DFT results

* In2AlGaSe6 (R3): GGA-PBE enthalpy of formation -0.5 eV atom⁻¹
* Hf3VS8, nanosheet: GGA-PBE (remark: doubtful: it includes the strain energy of another functional's geometry) enthalpy of formation -1.3 eV atom⁻¹
* Cu3Co3Ni4 (P4mm): GGA-PBE enthalpy of formation 0.0 eV atom⁻¹
* cubic SnTiO3 (Pm-3m): LDA enthalpy of formation -2.6 eV atom⁻¹
* W2Mo2S7Se (P3m1): LDA (remark: doubtful: it includes the strain energy of another functional's geometry) enthalpy of formation -1.0 eV atom⁻¹
* Pb3BrI5 (P3m1): r²SCAN+rVV10 enthalpy of formation -1.0 eV atom⁻¹
* PdCoOS (R3m): r²SCAN (remark: doubtful: it includes the strain energy of another functional's geometry) enthalpy of formation -0.6 eV atom⁻¹
* HfTi2IrSi4 (Pm): GGA-PBE enthalpy of formation -0.6 eV atom⁻¹
* Hf2Sn2S7Se (Cm): PET-MAD-S 1.6 (machine-learned potential) enthalpy of formation -1.1 eV atom⁻¹
* NbSnTe4 (P3m1): LDA+SOC (remark: doubtful: it includes the strain energy of another functional's geometry) enthalpy of formation -0.1 eV atom⁻¹
* Li4CrMn3O8 (P-1): PBE+U enthalpy of formation -2.2 eV atom⁻¹
* Fe3Ge2 (P-6m2): GGA-PBEsol enthalpy of formation -0.1 eV atom⁻¹
* CrNb3C2N2 (P-6m2): LDA (remark: not the ground state; doubtful: it includes the strain energy of another functional's geometry) enthalpy of formation -0.7 eV atom⁻¹
* MoReS4 (P-6m2): PBE+D3(BJ) enthalpy of formation -0.7 eV atom⁻¹
* Ga2AlP3 (P3m1): MACE-MPA-0+D3(BJ) (machine-learned potential) enthalpy of formation -0.5 eV atom⁻¹
* NbWS4 (P-6m2): vdW-DF (remark: doubtful: it includes the strain energy of another functional's geometry) enthalpy of formation -1.0 eV atom⁻¹